First-principles data

Within rev-vdW-DF2, H-precovered Mo(110) (10.7 H per nm²) with adsorbed MoCl4 (surface cell area 1.12 nm²) (remark: this method missed its lab check on clean surfaces; it may split as it lands; an adsorbed state may be short-lived) is found to have a change in adsorption energy relative to the clean surface (positive = weaker binding) of 1.30 eV.
Ru(cyclo[CCHCHCHCH]) adsorbed on Ru(0001) precovered with 3.9 CN per nm² (surface cell area 1.02 nm²) was studied in r²SCAN+rVV10//rev-vdW-DF2 (remark: the same calculation in rev-vdW-DF2 missed its lab check on clean surfaces; it binds differently on the clean surface), where its change in adsorption energy relative to the clean surface (positive = weaker binding) equals -0.07 eV.